Calculated properties

Calculations on the gas-phase reaction MoOCl4 + Si(OH)3(Si(OH)3) → MoO(Si(OH)3)Cl3 + SiCl(OH)3 (second reactant: a molecular model of an oxygen vacancy, which is an Si-Si bond; surface modeled: silica) with ωB97M-V//ωB97X-D3(BJ) (remark: not checked against measurements; a species has a lower, rearranged form) yield a 298 K reaction enthalpy of -117.5 kJ mol⁻¹, a Gibbs free energy of reaction at 100 °C and 1 bar of -121.6 kJ mol⁻¹, a Gibbs free energy of reaction at 200 °C and 1 bar of -122.7 kJ mol⁻¹, a Gibbs free energy of reaction at 300 °C and 1 bar of -123.8 kJ mol⁻¹ and a Gibbs free energy of reaction at 400 °C and 1 bar of -125.0 kJ mol⁻¹. Calculations on the gas-phase formation of TiH2(CH3)Cl and SiH3Cl from TiH(CH3)Cl2 and SiH4 via ligand exchange with r2SCAN-D4//ωB97X-D3(BJ) (remark: not checked against measurements) yield a 298 K reaction enthalpy of 129.0 kJ mol⁻¹. Calculations on the gas-phase ligand exchange Mo((CH3)3CN)2(N(CH3)2)2 + SiH2Cl2 → MoH((CH3)3CN)2(N(CH3)2) + SiHCl2N(CH3)2 with ωB97M-V//ωB97X-D3(BJ) (remark: not checked against measurements) yield a 298 K reaction enthalpy of -29.9 kJ mol⁻¹, a Gibbs free energy of reaction at 100 °C and 1 bar of -34.4 kJ mol⁻¹, a Gibbs free energy of reaction at 200 °C and 1 bar of -36.1 kJ mol⁻¹, a Gibbs free energy of reaction at 300 °C and 1 bar of -37.9 kJ mol⁻¹ and a Gibbs free energy of reaction at 400 °C and 1 bar of -39.8 kJ mol⁻¹. Calculations on the gas-phase reaction AlH2Cl + H2 → AlH3 + HCl with PW6B95-D3(BJ)//ωB97X-D3(BJ) yield a 298 K reaction enthalpy of 153.4 kJ mol⁻¹. Calculations on the abstraction CoH(PF3)4(g) + H(g) → Co(PF3)4(g) + H2(g) with r2SCAN-D4//ωB97X-D3(BJ) (remark: the same calculation in ωB97M-V missed its lab check on transition metals' reaction enthalpies) yield a 298 K reaction enthalpy of -130.9 kJ mol⁻¹. With CCSD(T)//ωB97X-D3(BJ), we obtain for the gas-phase reaction Ta(CH3)2Cl3 + HCl → Ta(CH3)Cl4 + CH4 (remark: the same calculation in ωB97M-V missed its lab check on transition metals' reaction enthalpies) a 298 K reaction enthalpy of -137.9 kJ mol⁻¹. With r2SCAN-D4//ωB97X-D3(BJ), we obtain for the gas-phase abstraction Si(CH3)3(N(CH3)2) + Br → Si(CH3)3(N(CH2)(CH3)) + HBr a 298 K reaction enthalpy of -4.4 kJ mol⁻¹. Calculations on the gas-phase silylation YCp3 + SiH4 → Y(SiH3)Cp2 + CpH with PBE0-D3(BJ)//ωB97X-D3(BJ) (remark: not checked against measurements) yield a 298 K reaction enthalpy of 154.2 kJ mol⁻¹. Calculations on the gas-phase abstraction Rh(EtCp)(CO)2 + O → Rh(cyclo[C(CH2CH2)CHCHCHCH])(CO)2 + OH with r2SCAN-D4//ωB97X-D3(BJ) (remark: the same calculation in ωB97M-V missed its lab check on transition metals' reaction enthalpies) yield a 298 K reaction enthalpy of -32.4 kJ mol⁻¹. Calculations on the gas-phase reaction CH3NC(CH3)NCO → CH3NC(CH3)N + CO with CCSD(T)//PBE0-D3(BJ) (remark: not checked against measurements; the program warned about an electronic state; a species has a lower, rearranged form) yield a ΔH_298K of reaction of 299.6 kJ mol⁻¹. Calculations on the gas-phase reaction Pt(CH3)(NH2)(CO)2 + NH3 → Pt(NH2)2(CO)2 + CH4 with r2SCAN-D4//ωB97X-D3(BJ) (remark: the same calculation in ωB97M-V missed its lab check on transition metals' reaction enthalpies) yield a 298 K reaction enthalpy of -5.1 kJ mol⁻¹. With r2SCAN-D4//ωB97X-D3(BJ), we obtain for gas-phase abstraction from Pt(CH3)2(CO)2 by NH2 to form Pt(CH2)(CH3)(CO)2 and NH3 (remark: the same calculation in ωB97M-V missed its lab check on transition metals' reaction enthalpies) a 298 K reaction enthalpy of -43.0 kJ mol⁻¹. Calculations on the gas-phase ligand exchange VOCl3 + SiH(CH3)3 → VH(O)Cl2 + SiCl(CH3)3 with r2SCAN-D4//ωB97X-D3(BJ) (remark: not checked against measurements) yield a 298 K reaction enthalpy of 34.5 kJ mol⁻¹. Calculations on the gas-phase abstraction W(CH3)6 + CH3 → W(CH2)(CH3)5 + CH4 with ωB97M-V//ωB97X-D3(BJ) (remark: this method missed its lab check on transition metals' reaction enthalpies; a species has a lower, rearranged form) yield a 298 K reaction enthalpy of -33.4 kJ mol⁻¹, a Gibbs free energy of reaction at 100 °C and 1 bar of -38.8 kJ mol⁻¹, a Gibbs free energy of reaction at 200 °C and 1 bar of -39.7 kJ mol⁻¹, a Gibbs free energy of reaction at 300 °C and 1 bar of -40.5 kJ mol⁻¹ and a Gibbs free energy of reaction at 400 °C and 1 bar of -41.2 kJ mol⁻¹. With CCSD(T)//ωB97X-D3(BJ), we obtain for the gas-phase oxidative addition Cu(acac) + H2O → CuH(acac)(OH) (acac: acetylacetonate) (remark: the same calculation in ωB97M-V missed its lab check on transition metals' reaction enthalpies; a species has a lower, rearranged form) a 298 K reaction enthalpy of 69.1 kJ mol⁻¹. With CCSD(T)//ωB97X-D3(BJ), we obtain for the gas-phase reaction Al(CH3)2Cl + PH3 → Al(CH3)(PH2)Cl + CH4 a 298 K reaction enthalpy of -44.7 kJ mol⁻¹. With r2SCAN-D4//ωB97X-D3(BJ), we obtain for the oxidative addition reaction IrCl3 + SiH2Cl2 → IrH(SiHCl2)Cl3 in the gas phase (remark: the same calculation in ωB97M-V missed its lab check on transition metals' reaction enthalpies; a species has a lower, rearranged form; strong spin-orbit coupling is left out; a species is a high-lying triplet, not what would really form) a 298 K reaction enthalpy of -128.1 kJ mol⁻¹. Calculations on the gas-phase reaction Mo(NH2)F5 + NH3 → Mo(NH2)2F4 + HF with PBE0-D3(BJ)//ωB97X-D3(BJ) (remark: the same calculation in ωB97M-V missed its lab check on transition metals' reaction enthalpies) yield a 298 K reaction enthalpy of 21.4 kJ mol⁻¹. With ωB97M-V//ωB97X-D3(BJ), we obtain for the gas-phase insertion RhCl3 + SiHCl → Rh(SiHCl2)Cl2 (remark: this method missed its lab check on transition metals' reaction enthalpies; a ground state's spin is unsure) a 298 K reaction enthalpy of -372.4 kJ mol⁻¹, a Gibbs free energy of reaction at 100 °C and 1 bar of -308.4 kJ mol⁻¹, a Gibbs free energy of reaction at 200 °C and 1 bar of -290.6 kJ mol⁻¹, a Gibbs free energy of reaction at 300 °C and 1 bar of -272.9 kJ mol⁻¹ and a Gibbs free energy of reaction at 400 °C and 1 bar of -255.3 kJ mol⁻¹. Calculations on the gas-phase protolysis TaF5 + CH3SH → Ta(CH3S)F4 + HF with CCSD(T)//ωB97X-D3(BJ) (remark: the same calculation in ωB97M-V missed its lab check on transition metals' reaction enthalpies) yield a 298 K reaction enthalpy of 60.3 kJ mol⁻¹. With PBE0-D3(BJ)//ωB97X-D3(BJ), we obtain for the protolysis MoO2F2 + (CH3)3CNH2 → MoO2((CH3)3CNH)F + HF (gas phase) (remark: the same calculation in ωB97M-V missed its lab check on transition metals' reaction enthalpies) a 298 K reaction enthalpy of 13.4 kJ mol⁻¹. With r2SCAN-D4//ωB97X-D3(BJ), we obtain for the gas-phase oxidative addition Rh(C2H4)Cp + HBr → RhH(C2H4)CpBr (remark: the same calculation in ωB97M-V missed its lab check on transition metals' reaction enthalpies) a 298 K reaction enthalpy of -174.4 kJ mol⁻¹. Calculations on the gas-phase reaction SiCl(OH)3 + H2O → Si(OH)4 + HCl with PBE0-D3(BJ)//ωB97X-D3(BJ) yield a 298 K reaction enthalpy of -10.2 kJ mol⁻¹. With PBE0-D3(BJ)//ωB97X-D3(BJ), we obtain for the gas-phase ligand exchange ReF6 + SiH2Cl2 → ReHF5 + SiHCl2F (remark: not checked against measurements; strong spin-orbit coupling is left out) a 298 K reaction enthalpy of -53.0 kJ mol⁻¹.